At the r²SCAN level, Ta₁₁Ga₄ in P2/m (remark: with spin-orbit coupling) shows a ΔE vs. competing phases of 42 meV atom⁻¹.
At the r²SCAN level, Zn₇IrO₄(O₂)₆ in P1 (remark: with spin-orbit coupling) shows a ΔE vs. competing phases of 273 meV atom⁻¹.
At the r²SCAN level, Hf2FeGe2 in C2/m (remark: with spin-orbit coupling) shows a ΔE vs. competing phases of 41 meV atom⁻¹.
According to r²SCAN, Sc₂CdN in P6₃/mmc has a ΔE vs. competing phases of 95 meV atom⁻¹ and an electronic DOS g(E_F) of 0.86 per eV per atom.
According to HSEsol, Pb₇MgAl₁₆Te₃₂ in I422 (remark: with spin-orbit coupling) has a ΔE vs. competing phases of 27 meV atom⁻¹.
At the r²SCAN level, Bi₃Cd₅O₁₂ in P6̄2m (remark: with spin-orbit coupling) shows a ΔE vs. competing phases of 51 meV atom⁻¹.
At the r²SCAN level, LaAu3 in P63/mmc (remark: with spin-orbit coupling) shows a ΔE vs. competing phases of 55 meV atom⁻¹.
At the r²SCAN level, HfTiW₄ in F4̄3m (remark: with spin-orbit coupling) shows a ΔE vs. competing phases of 63 meV atom⁻¹.
At the r²SCAN level, SrGaAs in Pnma shows a ΔE vs. competing phases of 226 meV atom⁻¹, a cohesive energy of 3.25 eV atom⁻¹ and an electronic DOS g(E_F) of 0.12 per eV per atom.
According to r²SCAN, Bi₈CuSi₇O₂₈ in P1 (remark: with spin-orbit coupling) has a ΔE vs. competing phases of 86 meV atom⁻¹.
At the r²SCAN+rVV10 level, SrRhBi₂ in P4/nmm shows a ΔE vs. competing phases of 33 meV atom⁻¹ and an electronic DOS g(E_F) of 0.46 per eV per atom.
At the r²SCANh level, Bi₁₆Zr₇SnO₄₀ in Cm (remark: with spin-orbit coupling) shows a ΔE vs. competing phases of 86 meV atom⁻¹.
At the r²SCAN+rVV10 level, Ca₁₆Bi₃₁SbO₆₄ in Cm (remark: with spin-orbit coupling) shows a ΔE vs. competing phases of 43 meV atom⁻¹.
According to r²SCAN, KAu in Pm3̄m (remark: with spin-orbit coupling) has a ΔE vs. competing phases of 53 meV atom⁻¹.
At the r²SCAN+rVV10 level, SrNi₄Bi₁₂ in Im3̄ (remark: with spin-orbit coupling) shows a ΔE vs. competing phases of 56 meV atom⁻¹.
At the r²SCAN level, Pd13Al2 in C2/m shows a ΔE vs. competing phases of 15 meV atom⁻¹ and an electronic DOS g(E_F) of 1.02 per eV per atom.